- Ni/Si-terminated NiSi(111) with one Si atom 2.5 Å below the surface replaced by F, crystal axes b, a, c in order of increasing length: RPBE on rescaled rev-vdW-DF2 geometries (remark: the same calculation in rev-vdW-DF2 missed its lab check on pure metals) incorporation energy of F in place of Si (F supplied by gaseous HF minus ½ H₂, displaced atom going to crystalline Si) 3.03 eV, energy of segregation from the corresponding site 4.9 Å deep to this site (negative if favorable) 0.10 eV
- single nitrogen atom substituted into the aluminum lattice 2.4 Å beneath the (111) face, nitrogen relaxes away from the ideal site: RPBE on rescaled rev-vdW-DF2 geometries (remark: the same calculation in rev-vdW-DF2 missed its lab check on pure metals; metastable, as a structure with a displaced host atom lies lower) energy change on replacing one aluminum atom with nitrogen drawn from gaseous NH₃ less 3/2 H₂, the removed atom going to solid aluminum 1.44 eV, energy of segregation from the corresponding site 4.7 Å deep to this site (negative if favorable) 0.01 eV
- S in place of one Rh atom 0.8 Å below the Si-terminated MnP-type RhSi(011) surface, axes b < a < c, S relaxes off the site: r2SCAN+rVV10 on rescaled rev-vdW-DF2 geometries (remark: the same calculation in rev-vdW-DF2 missed its lab check on pure metals) substitution energy of S for Rh (S referenced to gas-phase H₂S minus H₂, Rh to solid Rh) 1.47 eV, energy of segregation from the corresponding site 3.3 Å deep to this site (negative if favorable) -1.59 eV
- Hf in place of one Si atom 1.5 Å below the Si-terminated IrSi(011) surface, axes b < a < c: r2SCAN+rVV10 on rescaled rev-vdW-DF2 geometries (remark: the same calculation in rev-vdW-DF2 missed its lab check on pure metals; a whole plane shifted sideways, so it may depend on the slab's size) energy to replace one silicon atom with hafnium using the elemental solids as reservoirs 0.52 eV
- Al/Sc-terminated Al₃Sc(111) with one Sc atom 0.2 Å below the surface replaced by Ir: RPBE on rescaled rev-vdW-DF2 geometries (remark: the same calculation in rev-vdW-DF2 missed its lab check on pure metals) energy to replace one scandium atom with iridium using the elemental solids as reservoirs 0.30 eV, energy of segregation from the corresponding site 4.9 Å deep to this site (negative if favorable) -0.87 eV
- In in place of one Cu atom 2.5 Å below the Cu(110) surface: BEEF-vdW on rescaled rev-vdW-DF2 geometries (remark: the same calculation in rev-vdW-DF2 missed its lab check on pure metals) energy change on replacing one copper atom with indium drawn from gaseous InH₃ less 3/2 H₂, the removed atom going to solid copper -1.61 eV, energy of segregation from the corresponding site 3.7 Å deep to this site (negative if favorable) 0.03 eV
- CoSi₂(111) slab with one Hf atom substituted at the Co site 0.7 Å below its Si-terminated surface: RPBE on rescaled rev-vdW-DF2 geometries (remark: the same calculation in rev-vdW-DF2 missed its lab check on pure metals; the thin clean slab is slightly more stable with its upper planes slid) substitution energy ΔE_sub (Hf source: solid Hf, Co sink: bulk ferromagnetic Co) 0.98 eV
- Al/Rh-terminated RhAl(110) with one Rh atom 2.3 Å below the surface replaced by Sb: BEEF-vdW on rescaled rev-vdW-DF2 geometries (remark: the same calculation in rev-vdW-DF2 missed its lab check on pure metals; metastable, as a structure with a displaced host atom lies over 1 eV lower) energy change on replacing one rhodium atom with antimony drawn from gaseous SbH₃ less 3/2 H₂, the removed atom going to solid rhodium 2.57 eV, energy of segregation from the corresponding site 4.3 Å deep to this site (negative if favorable) -1.07 eV
- single carbon atom substituted into the iridium lattice 1.8 Å beneath the (100) face, carbon relaxes away from the ideal site: r2SCAN+rVV10 on rescaled rev-vdW-DF2 geometries (remark: the same calculation in rev-vdW-DF2 missed its lab check on pure metals; the real surface reconstructs, unlike this one) formation energy of substitutional C at the Ir site with respect to CH₄(g) − 2 H₂(g) and Ir(s) 1.94 eV, energy of segregation from the corresponding site 3.8 Å deep to this site (negative if favorable) -2.68 eV
- Al_Ni antisite 4.3 Å below the Al-terminated NiAl(100) surface: BEEF-vdW on rescaled rev-vdW-DF2 geometries (remark: the same calculation in rev-vdW-DF2 missed its lab check on pure metals; the clean slab may be magnetic) substitution energy ΔE_sub (Al source: solid Al, Ni sink: bulk ferromagnetic Ni) 1.68 eV
- Si/Ti-terminated (131) surface of C54-structured TiSi₂ containing one C-on-Si point defect at a depth of 4.6 Å, shortest axis a, longest axis c, carbon relaxes out of the lattice site: RPBE on rescaled rev-vdW-DF2 geometries (remark: the same calculation in rev-vdW-DF2 missed its lab check on pure metals) formation energy of substitutional C at the Si site with respect to CH₄(g) − 2 H₂(g) and Si(s) 4.40 eV
- RuAl(100) slab with one Ir atom substituted at the Ru site 1.3 Å below its Al-terminated surface: BEEF-vdW on rescaled rev-vdW-DF2 geometries (remark: the same calculation in rev-vdW-DF2 missed its lab check on pure metals) energy to replace one ruthenium atom with iridium using the elemental solids as reservoirs -0.58 eV
- Ir substituting for Cu in amorphous Cu₅₀Ta₅₀, average over sites: PBEsol on r2SCAN geometries (remark: not checked against measurements; a learned potential made the glass; only 2 sites gave a value) substitution energy with bulk Ir and bulk Cu as reference states -1.18 eV
- Al-terminated Al₃Ta(110) slab with Mo substituted at one Al site 1.1 Å below the surface: RPBE on rescaled rev-vdW-DF2 geometries (remark: the same calculation in rev-vdW-DF2 missed its lab check on pure metals) energy to replace one aluminum atom with molybdenum using the elemental solids as reservoirs 0.99 eV, energy of segregation from the corresponding site 4.0 Å deep to this site (negative if favorable) -0.32 eV
- Ge in place of one Si atom 0.6 Å below the Ni-terminated δ-Ni2Si(100) surface, axes b < a < c: RPBE on rescaled rev-vdW-DF2 geometries (remark: the same calculation in rev-vdW-DF2 missed its lab check on pure metals; the clean slab may be magnetic) energy to replace one silicon atom with germanium using the elemental solids as reservoirs 0.25 eV
- NiSi₂(111) slab with one O atom substituted at the Ni site 0.7 Å below its Si-terminated surface, oxygen relaxes away from the ideal site: RPBE on rescaled rev-vdW-DF2 geometries (remark: the same calculation in rev-vdW-DF2 missed its lab check on pure metals) substitutional defect formation energy E_f (μ_O from gas-phase H₂O minus H₂, μ_Ni from the ferromagnetic elemental solid) 1.62 eV, energy of segregation from the corresponding site 3.8 Å deep to this site (negative if favorable) -0.99 eV